Simulation summary

K2AuBr2Cl2 (space group Cmmm) | r2SCAN | atomic volume: 31.6 Å³ per atom
orthorhombic TiAgB (space group Cmcm), +2.4% biaxial strain in the (100) plane, other dimensions held | r2SCAN | mean nearest-neighbor separation: 2.214 Å | shortest bond length from B to its first coordination sphere: 1.790 Å | largest B–ligand distance in the first coordination shell: 1.790 Å
rhombohedral Cu3VSe3Te (space group R3m) | HSE06 | softest optical mode frequency at q = 0 (negative if unstable): 65.56 cm^-1
trigonal Ta2W3Mo4 (space group P-3m1) | BEEF-vdW | formation enthalpy: -0.12 eV/atom
rhombohedral CrNiO3 (space group R-3) | HSE06 | softest optical mode frequency at q = 0 (negative if unstable): -144.2 cm^-1
rhombohedral ordered SnTe0.5S1.5 (space group R-3m) | r2SCAN | formation enthalpy: -0.40 eV/atom
triclinic Zr2SnS5Te (space group P1) | rVV10 | softest optical mode frequency at q = 0 (negative if unstable): 41.84 cm^-1
tetragonal MgZrRuAg (space group P4mm) | TM | formation enthalpy: -0.22 eV/atom
cubic TaV4W (space group F-43m) | PBEsol | resistivity ρ at 300 K: 12.2 μΩ-cm
tetragonal Cu2CaGeSe4 (space group I-42m) | LAK (remark: doubtful) | mh* (harmonic average over directions): 0.789 m_0
zinc-blende SnC (space group F-43m) | r2SCAN | ρ_calc: 6.746 g/cc | mean nearest-neighbor separation: 2.186 Å | average distance between C and its 4 nearest neighbours: 2.186 Å | average distance between Sn and its 4 nearest neighbours: 2.186 Å
monoclinic ordered CuBTe1.5S0.5 (space group C2) | PBEsol (remark: without LO-TO splitting) | highest optical phonon frequency at Γ: 596 cm^-1